Computed values

When an NbOI2-type monolayer of NbOCl2 (at +4% strain along the halogen-bridged axis with the other axis held, relaxed from a polar start) is calculated with PBEsol (remark: not checked against measurements), the valence band maximum with respect to the top-surface vacuum level is -5.849 eV and the conduction-band minimum (CBM) measured from the upper-surface vacuum level is -5.187 eV.
When solid Y(C12H24N3)3 (C12H24N3 has SMILES CC(C)N=C([N-]C(C)C)N1CCCCC1) (molecular crystal, SG P-1, 2 f.u./primitive cell, hypothetical packing modeled on the Ce analog) is calculated with rev-vdW-DF2, the volumetric mass density is 1.176 g cm⁻³.